- ordered chalcopyrite ZnSnP₂: r2SCAN+D3(BJ)-ATM calculated largest energy gap near the Fermi level 1.316 eV, calculated energy gap between occupied and unoccupied states 1.316 eV [lab value: band gap = 1.66 eV]
- Ga₂AlB₂P₅ (space group Cm, No. 8): HSE06 shortest interatomic distance 1.972 Å
- ordered In₀.₂Ga₀.₈As₀.₂Sb₀.₈ (space group Imm2, No. 44), (100) surface, 6.5 Å thick layer: PBEsol ionization potential (IP) 4.73 eV
- TiMo7 (space group P4/mmm), neutral Ti-on-Mo antisite (site 4 of 4), 32-atom cell: LDA electronic density of states near the Fermi level (within about 0.4 eV) 0.590 states/eV per atom
- MgPt8 (space group I4/mmm), Ag substituting for Pt (next to 1 Mg and 11 Pt), 1 in 24: LDA electronic density of states near the Fermi level (within about 0.4 eV) 1.032 states/eV per atom
- V₃C (vanadium carbide) (space group Cmcm, No. 63): HSE06 electronic density of states near the Fermi level (within about 0.2 eV) 0.344 states/eV per atom
- LaAuS2 (space group Pmma), (001) surface, 11.5 Å film: HISS (remark: doubtful: it includes the strain energy of another functional's geometry) surface energy σ 0.30 J/m^2
- MgMn5Se6 (space group P-62m): PBEsol magnetization M 2.01 μB/atom